Relaxed structures from a DFT study of interstitial Ti at the Lomer edge dislocation in Ge (Fd-3m)

They can include metastable forms and reference structures, such as a clean host or a free molecule. Learned potentials proposed many of the starting structures, and made any amorphous part.

The defect in the dipole's cell (Ge560Ti, charge +2, net moment 0.2 μB), relaxed in r2SCAN:
561
Lattice="19.962 -20.1924 -2.0262 19.9653 20.1924 1.9898 0 0 16.0607" pbc="T T T"
Ge 20.085 -18.023 -0.012
Ge 22.181 -16.579 -0.02
Ge 18.233 -16.503 -0.003
Ge 20.495 -12.264 -0.018
Ge 24.499 -12.266 -0.024
Ge 16.586 -12.217 -0.016
Ge 12.656 -12.099 -0.014
Ge 14.66 -10.774 -0.015
Ge 18.557 -10.797 -0.017
Ge 22.498 -10.814 -0.022
Ge 26.562 -10.841 -0.026
Ge 8.643 -6.783 -0.007
Ge 12.63 -6.783 -0.012
Ge 16.499 -6.618 -0.015
Ge 20.361 -6.498 -0.021
Ge 24.371 -6.466 -0.025
Ge 28.444 -6.34 -0.028
Ge 32.65 -6.278 -0.03
Ge 10.637 -5.481 -0.009
Ge 6.782 -5.273 -0.007
Ge 14.494 -5.271 -0.011
Ge 18.329 -5.057 -0.018
Ge 22.291 -5.031 -0.022
Ge 26.312 -4.951 -0.025
Ge 30.495 -4.859 -0.024
Ge 34.845 -4.933 -0.033
Ti 31.35 -1.814 -0.03
Ge 9.398 -1.317 -0.009
Ge 11.885 -1.318 -0.008
Ge 5.662 -0.823 -0.004
Ge 15.626 -0.821 -0.015
Ge 1.663 -0.743 -0.003
Ge 19.645 -0.744 -0.018
Ge 23.667 -0.693 -0.022
Ge 37.613 -0.704 -0.036
Ge 27.722 -0.577 -0.024
Ge 33.799 -0.388 -0.033
Ge 30.368 -3.267 1.948
Ge 33.241 -1.845 1.9
Ge 19.72 -19.434 1.993
Ge 18.385 -15.106 2.006
Ge 22.348 -15.149 1.989
Ge 20.415 -13.681 1.994
Ge 24.433 -13.73 1.985
Ge 16.517 -13.592 1.989
Ge 10.639 -9.44 1.997
Ge 14.653 -9.435 1.993
Ge 18.549 -9.405 1.991
Ge 22.485 -9.369 1.988
Ge 26.548 -9.345 1.987
Ge 30.6 -9.314 1.976
Ge 8.628 -8.114 2.001
Ge 12.651 -8.113 1.997
Ge 16.578 -7.987 1.994
Ge 20.473 -7.921 1.989
Ge 24.478 -7.919 1.988
Ge 28.553 -7.828 1.99
Ge 10.639 -4.181 1.999
Ge 6.877 -3.914 2.001
Ge 14.402 -3.913 1.997
Ge 18.131 -3.642 1.989
Ge 22.085 -3.603 1.987
Ge 26.126 -3.507 1.987
Ge 35.081 -3.465 1.961
Ge 8.872 -2.603 1.999
Ge 12.408 -2.604 2.002
Ge 5.212 -2.218 2.004
Ge 16.07 -2.216 1.995
Ge 20.002 -2.15 1.992
Ge 23.982 -2.106 1.991
Ge 37.244 -2.101 1.979
Ge 28.067 -1.999 1.983
Ge 8.286 1.976 2.002
Ge 13.002 1.975 1.996
Ge 4.131 2.119 2.007
Ge 17.163 2.116 1.993
Ge 21.182 2.159 1.99
Ge 25.132 2.221 1.991
Ge 36.144 2.284 2.027
Ge 28.849 2.565 1.982
Ge 32.385 2.557 1.973
Ge 10.642 3.252 1.999
Ge 6.319 3.506 2.002
Ge 14.971 3.503 1.997
Ge 19.082 3.605 1.995
Ge 23.067 3.644 1.993
Ge 26.841 3.88 1.975
Ge 34.387 3.885 1.968
Ge 30.619 4.144 1.964
Ge 8.618 7.84 1.999
Ge 12.666 7.843 1.997
Ge 16.746 7.928 1.995
Ge 20.757 7.919 1.991
Ge 24.664 7.969 1.985
Ge 28.594 8.091 1.981
Ge 10.639 9.352 1.998
Ge 14.679 9.358 1.996
Ge 18.75 9.373 1.993
Ge 22.692 9.39 1.987
Ge 26.591 9.414 1.985
Ge 30.609 9.417 1.979
Ge 24.74 13.572 1.985
Ge 16.84 13.742 1.994
Ge 20.873 13.694 1.99
Ge 22.911 15.132 1.987
Ge 18.941 15.162 1.99
Ge 20.071 -18.027 4
Ge 22.171 -16.584 3.995
Ge 18.197 -16.537 4
Ge 20.496 -12.262 4.001
Ge 24.499 -12.266 3.994
Ge 16.582 -12.22 3.998
Ge 12.653 -12.103 4.001
Ge 14.657 -10.777 4.001
Ge 18.554 -10.8 3.998
Ge 22.499 -10.814 3.997
Ge 26.563 -10.842 3.995
Ge 8.643 -6.784 4.009
Ge 12.631 -6.783 4.004
Ge 16.503 -6.617 4.001
Ge 20.371 -6.495 3.996
Ge 24.396 -6.454 3.995
Ge 28.528 -6.29 3.982
Ge 32.663 -6.267 3.96
Ge 10.638 -5.482 4.007
Ge 6.781 -5.274 4.009
Ge 14.496 -5.272 4.005
Ge 18.336 -5.058 3.998
Ge 22.306 -5.032 3.996
Ge 26.357 -4.953 3.994
Ge 34.839 -4.925 3.97
Ge 30.58 -4.75 3.979
Ge 9.395 -1.316 4.007
Ge 11.884 -1.316 4.009
Ge 5.652 -0.822 4.013
Ge 15.629 -0.82 4.002
Ge 1.637 -0.742 4.016
Ge 19.654 -0.742 3.999
Ge 23.687 -0.688 3.999
Ge 37.542 -0.681 3.986
Ge 27.783 -0.561 3.992
Ge 33.46 -0.519 3.973
Ge 7.874 0.559 4.01
Ge 13.408 0.559 4.005
Ge 3.783 0.701 4.014
Ge 17.505 0.699 4.002
Ge 21.541 0.753 4
Ge 25.572 0.823 3.998
Ge 35.675 0.843 3.996
Ge 29.363 1.273 3.987
Ge 31.864 1.289 3.989
Ge 10.644 4.788 4.007
Ge 6.445 4.968 4.01
Ge 14.844 4.966 4.004
Ge 18.904 5.039 4.001
Ge 22.885 5.058 3.999
Ge 26.75 5.245 3.985
Ge 34.469 5.251 3.979
Ge 30.614 5.449 3.977
Ge 8.595 6.323 4.008
Ge 12.69 6.323 4.005
Ge 16.816 6.462 4.004
Ge 20.85 6.494 4.001
Ge 24.738 6.594 3.99
Ge 28.617 6.752 3.984
Ge 32.606 6.759 3.981
Ge 18.756 10.824 4.001
Ge 22.695 10.784 3.995
Ge 26.59 10.754 3.992
Ge 14.683 10.864 4.001
Ge 24.667 12.202 3.993
Ge 16.758 12.28 4.001
Ge 20.77 12.268 3.997
Ge 12.668 12.386 3.996
Ge 23.116 16.547 3.996
Ge 19.172 16.589 3.999
Ge 21.254 18.044 3.995
Ge 19.704 -19.439 6.003
Ge 22.346 -15.15 6.002
Ge 18.372 -15.122 6.004
Ge 20.406 -13.692 6.002
Ge 24.431 -13.731 6
Ge 16.519 -13.589 6.007
Ge 10.638 -9.442 6.013
Ge 14.653 -9.437 6.008
Ge 18.549 -9.406 6.006
Ge 22.493 -9.363 6.001
Ge 26.563 -9.33 5.996
Ge 30.606 -9.307 5.989
Ge 8.629 -8.116 6.016
Ge 12.651 -8.114 6.012
Ge 16.579 -7.988 6.009
Ge 20.475 -7.922 6.004
Ge 24.488 -7.914 6.001
Ge 28.573 -7.806 5.994
Ge 10.638 -4.18 6.014
Ge 6.869 -3.912 6.016
Ge 14.407 -3.911 6.011
Ge 18.149 -3.64 6.004
Ge 22.129 -3.597 6.001
Ge 26.242 -3.489 5.999
Ge 34.972 -3.483 5.99
Ge 30.603 -3.206 5.987
Ge 8.867 -2.604 6.014
Ge 12.409 -2.605 6.016
Ge 5.199 -2.22 6.019
Ge 16.08 -2.218 6.01
Ge 20.027 -2.151 6.007
Ge 24.045 -2.107 6.003
Ge 37.172 -2.104 5.987
Ge 28.214 -1.967 5.999
Ge 33.006 -1.956 5.974
Ge 8.282 1.976 6.018
Ge 13.002 1.976 6.012
Ge 4.124 2.118 6.022
Ge 17.164 2.117 6.009
Ge 21.184 2.16 6.006
Ge 25.139 2.219 6.002
Ge 36.094 2.238 5.997
Ge 28.838 2.579 5.99
Ge 32.388 2.587 5.994
Ge 10.641 3.252 6.015
Ge 6.315 3.505 6.017
Ge 14.97 3.503 6.013
Ge 19.082 3.606 6.011
Ge 23.07 3.641 6.007
Ge 26.837 3.888 5.995
Ge 34.39 3.896 5.99
Ge 30.611 4.156 5.99
Ge 8.621 7.843 6.015
Ge 12.666 7.845 6.012
Ge 16.745 7.931 6.01
Ge 20.757 7.92 6.007
Ge 24.666 7.965 5.999
Ge 28.596 8.084 5.993
Ge 10.642 9.356 6.012
Ge 14.678 9.361 6.01
Ge 18.75 9.374 6.009
Ge 22.694 9.388 6.002
Ge 26.594 9.41 5.998
Ge 30.608 9.414 5.995
Ge 24.739 13.572 6.002
Ge 20.872 13.694 6.007
Ge 16.839 13.752 6.004
Ge 22.909 15.13 6.003
Ge 18.94 15.161 6.005
Ge 20.071 -18.028 8.007
Ge 22.17 -16.585 8.006
Ge 18.196 -16.538 8.006
Ge 20.497 -12.262 8.005
Ge 24.504 -12.261 8.005
Ge 16.582 -12.221 8.016
Ge 12.653 -12.104 8.018
Ge 14.657 -10.777 8.016
Ge 18.555 -10.8 8.014
Ge 22.5 -10.814 8.004
Ge 26.568 -10.834 8.004
Ge 8.642 -6.783 8.023
Ge 12.632 -6.782 8.018
Ge 16.507 -6.616 8.014
Ge 20.379 -6.493 8.008
Ge 24.412 -6.447 8.006
Ge 28.551 -6.287 8.003
Ge 32.661 -6.28 8
Ge 10.638 -5.482 8.022
Ge 6.779 -5.274 8.023
Ge 14.498 -5.273 8.019
Ge 18.342 -5.058 8.012
Ge 22.318 -5.032 8.008
Ge 26.382 -4.951 8.005
Ge 34.828 -4.944 7.998
Ge 30.606 -4.749 8.002
Ge 9.394 -1.316 8.021
Ge 11.883 -1.316 8.023
Ge 5.646 -0.822 8.026
Ge 15.632 -0.821 8.015
Ge 1.624 -0.743 8.028
Ge 19.661 -0.743 8.012
Ge 23.703 -0.689 8.008
Ge 37.516 -0.685 7.993
Ge 27.81 -0.552 8.005
Ge 33.414 -0.548 7.997
Ge 7.87 0.558 8.024
Ge 13.409 0.558 8.019
Ge 3.776 0.699 8.027
Ge 17.508 0.698 8.016
Ge 21.549 0.751 8.013
Ge 25.585 0.823 8.009
Ge 35.642 0.832 7.994
Ge 29.366 1.296 8.001
Ge 31.86 1.299 8.001
Ge 10.644 4.789 8.022
Ge 6.445 4.968 8.024
Ge 14.843 4.968 8.019
Ge 18.903 5.041 8.016
Ge 22.885 5.057 8.012
Ge 26.746 5.249 8.005
Ge 34.475 5.258 7.999
Ge 30.609 5.456 8.001
Ge 8.597 6.325 8.023
Ge 12.69 6.326 8.02
Ge 16.815 6.465 8.019
Ge 20.849 6.493 8.015
Ge 24.736 6.596 8.009
Ge 28.613 6.757 8.005
Ge 32.605 6.758 8
Ge 26.592 10.75 8.007
Ge 18.753 10.828 8.014
Ge 22.696 10.782 8.011
Ge 14.679 10.875 8.012
Ge 24.668 12.199 8.008
Ge 16.756 12.287 8.013
Ge 20.77 12.267 8.013
Ge 12.666 12.404 8.009
Ge 23.095 16.548 8.011
Ge 19.121 16.595 8.014
Ge 21.223 18.041 8.011
Ge 19.72 -19.434 10.014
Ge 18.385 -15.107 10.001
Ge 22.349 -15.15 10.011
Ge 20.415 -13.682 10.009
Ge 24.433 -13.731 10.009
Ge 16.517 -13.593 10.025
Ge 10.639 -9.44 10.027
Ge 14.654 -9.435 10.022
Ge 18.552 -9.404 10.019
Ge 22.491 -9.366 10.012
Ge 26.563 -9.331 10.012
Ge 30.606 -9.307 10.014
Ge 8.628 -8.115 10.031
Ge 12.652 -8.113 10.026
Ge 16.58 -7.987 10.022
Ge 20.477 -7.921 10.016
Ge 24.487 -7.916 10.009
Ge 28.573 -7.807 10.011
Ge 10.638 -4.18 10.028
Ge 6.869 -3.912 10.03
Ge 14.407 -3.912 10.025
Ge 18.149 -3.641 10.017
Ge 22.129 -3.597 10.013
Ge 26.241 -3.489 10.01
Ge 34.972 -3.483 10.006
Ge 30.603 -3.205 10.017
Ge 8.867 -2.604 10.028
Ge 12.409 -2.605 10.03
Ge 5.199 -2.22 10.033
Ge 16.08 -2.218 10.023
Ge 20.027 -2.151 10.02
Ge 24.044 -2.107 10.015
Ge 37.171 -2.104 9.999
Ge 28.213 -1.967 10.012
Ge 33.006 -1.956 10.021
Ge 8.282 1.976 10.03
Ge 13.002 1.976 10.025
Ge 4.124 2.118 10.033
Ge 17.164 2.117 10.022
Ge 21.184 2.16 10.017
Ge 25.139 2.219 10.013
Ge 36.093 2.237 9.992
Ge 28.838 2.578 10.012
Ge 32.388 2.587 10.007
Ge 10.641 3.251 10.028
Ge 6.315 3.504 10.03
Ge 14.97 3.504 10.026
Ge 19.082 3.605 10.023
Ge 23.07 3.641 10.02
Ge 26.837 3.888 10.015
Ge 34.389 3.895 10.007
Ge 30.61 4.156 10.013
Ge 8.624 7.847 10.029
Ge 12.667 7.849 10.027
Ge 16.742 7.936 10.025
Ge 20.755 7.921 10.021
Ge 24.666 7.965 10.017
Ge 28.596 8.084 10.015
Ge 10.645 9.364 10.028
Ge 14.675 9.372 10.026
Ge 18.748 9.378 10.023
Ge 22.694 9.388 10.019
Ge 26.594 9.41 10.017
Ge 30.608 9.414 10.011
Ge 24.737 13.573 10.015
Ge 16.836 13.749 10.024
Ge 20.867 13.697 10.02
Ge 22.905 15.13 10.017
Ge 18.931 15.161 10.02
Ge 20.085 -18.023 12.019
Ge 22.181 -16.58 12.02
Ge 18.234 -16.503 12.01
Ge 20.495 -12.265 12.022
Ge 24.499 -12.267 12.017
Ge 16.586 -12.218 12.028
Ge 12.656 -12.099 12.032
Ge 14.66 -10.775 12.031
Ge 18.557 -10.798 12.027
Ge 22.498 -10.816 12.019
Ge 26.562 -10.843 12.013
Ge 8.642 -6.783 12.037
Ge 12.631 -6.782 12.033
Ge 16.504 -6.617 12.029
Ge 20.371 -6.495 12.022
Ge 24.396 -6.455 12.015
Ge 28.528 -6.292 12.023
Ge 32.663 -6.268 12.041
Ge 10.638 -5.482 12.036
Ge 6.78 -5.273 12.037
Ge 14.497 -5.272 12.033
Ge 18.337 -5.058 12.026
Ge 22.307 -5.032 12.021
Ge 26.357 -4.954 12.015
Ge 34.838 -4.925 12.026
Ge 30.579 -4.75 12.025
Ge 9.395 -1.316 12.035
Ge 11.884 -1.316 12.037
Ge 5.652 -0.822 12.039
Ge 15.629 -0.821 12.029
Ge 1.636 -0.742 12.04
Ge 19.653 -0.743 12.025
Ge 23.686 -0.689 12.018
Ge 37.541 -0.681 12.001
Ge 27.782 -0.561 12.019
Ge 33.459 -0.519 12.021
Ge 7.874 0.559 12.038
Ge 13.408 0.558 12.033
Ge 3.783 0.701 12.041
Ge 17.505 0.699 12.03
Ge 21.541 0.753 12.024
Ge 25.571 0.823 12.019
Ge 35.674 0.843 11.994
Ge 29.363 1.273 12.016
Ge 31.863 1.29 12.012
Ge 10.645 4.789 12.034
Ge 6.446 4.969 12.037
Ge 14.843 4.968 12.033
Ge 18.903 5.04 12.029
Ge 22.884 5.058 12.025
Ge 26.749 5.245 12.025
Ge 34.469 5.25 12.019
Ge 30.614 5.449 12.025
Ge 8.597 6.325 12.035
Ge 12.69 6.326 12.033
Ge 16.814 6.465 12.031
Ge 20.848 6.494 12.028
Ge 24.738 6.594 12.027
Ge 28.617 6.752 12.025
Ge 32.606 6.758 12.018
Ge 18.753 10.828 12.032
Ge 22.694 10.784 12.025
Ge 26.589 10.754 12.022
Ge 14.679 10.874 12.039
Ge 24.666 12.202 12.022
Ge 16.755 12.287 12.034
Ge 20.769 12.269 12.026
Ge 12.666 12.404 12.044
Ge 23.094 16.548 12.025
Ge 19.121 16.595 12.028
Ge 21.223 18.041 12.024
Ge 19.758 -19.424 14.034
Ge 18.382 -15.111 14.034
Ge 22.35 -15.15 14.031
Ge 20.414 -13.684 14.032
Ge 24.433 -13.73 14.027
Ge 16.523 -13.586 14.037
Ge 10.638 -9.438 14.042
Ge 14.654 -9.435 14.037
Ge 18.55 -9.405 14.034
Ge 22.485 -9.37 14.027
Ge 26.547 -9.346 14.021
Ge 30.6 -9.315 14.028
Ge 8.628 -8.113 14.046
Ge 12.652 -8.112 14.041
Ge 16.579 -7.986 14.038
Ge 20.473 -7.921 14.031
Ge 24.478 -7.92 14.024
Ge 28.552 -7.829 14.015
Ge 10.639 -4.181 14.044
Ge 6.877 -3.913 14.045
Ge 14.402 -3.913 14.04
Ge 18.132 -3.642 14.033
Ge 22.085 -3.603 14.028
Ge 26.126 -3.509 14.022
Ge 35.077 -3.464 14.035
Ge 8.871 -2.603 14.043
Ge 12.408 -2.604 14.045
Ge 5.212 -2.218 14.048
Ge 16.07 -2.216 14.038
Ge 20.003 -2.15 14.034
Ge 23.984 -2.107 14.028
Ge 37.243 -2.1 14.008
Ge 28.069 -1.999 14.03
Ge 8.286 1.976 14.045
Ge 13.002 1.976 14.04
Ge 4.131 2.119 14.047
Ge 17.163 2.117 14.037
Ge 21.182 2.159 14.032
Ge 25.131 2.22 14.024
Ge 36.145 2.285 13.962
Ge 28.849 2.565 14.02
Ge 32.385 2.556 14.029
Ge 10.642 3.253 14.042
Ge 6.319 3.506 14.044
Ge 14.97 3.504 14.041
Ge 19.081 3.606 14.038
Ge 23.066 3.645 14.033
Ge 26.841 3.879 14.035
Ge 34.387 3.884 14.03
Ge 30.619 4.144 14.039
Ge 8.621 7.842 14.044
Ge 12.666 7.844 14.043
Ge 16.744 7.93 14.04
Ge 20.757 7.919 14.036
Ge 24.664 7.968 14.031
Ge 28.594 8.091 14.026
Ge 10.642 9.356 14.044
Ge 14.678 9.361 14.042
Ge 18.75 9.374 14.038
Ge 22.692 9.39 14.033
Ge 26.591 9.414 14.03
Ge 30.609 9.417 14.026
Ge 24.738 13.573 14.03
Ge 20.871 13.695 14.034
Ge 16.838 13.753 14.044
Ge 22.908 15.131 14.032
Ge 18.939 15.162 14.035
Ge 30.366 -3.272 14.058
Ge 33.236 -1.845 14.093
Ge 13.407 0.559 16.049
Ge 17.501 0.7 16.046
Ge 21.532 0.754 16.042
Ge 25.538 0.837 16.039
Ge 35.901 0.98 16.024
Ge 29.334 1.244 16.032
Ge 31.888 1.212 16.031
Ge 14.843 4.966 16.049
Ge 18.904 5.038 16.046
Ge 22.885 5.056 16.042
Ge 26.748 5.25 16.035
Ge 34.479 5.257 16.029
Ge 30.611 5.463 16.031
Ge 12.69 6.323 16.05
Ge 16.816 6.462 16.048
Ge 20.849 6.493 16.045
Ge 24.735 6.596 16.039
Ge 28.613 6.761 16.035
Ge 32.61 6.761 16.03
Ge 18.756 10.824 16.046
Ge 22.695 10.785 16.04
Ge 26.589 10.755 16.037
Ge 24.666 12.203 16.038
Ge 16.758 12.28 16.046
Ge 20.77 12.269 16.042
Ge 23.115 16.547 16.04
Ge 19.17 16.59 16.043
Ge 21.253 18.045 16.039
Ge 7.879 0.56 16.054
Ge 3.798 0.704 16.058
Ge 10.644 4.788 16.051
Ge 6.445 4.967 16.054
Ge 8.596 6.323 16.051
Ge 14.683 10.864 16.051
Ge 12.668 12.386 16.058
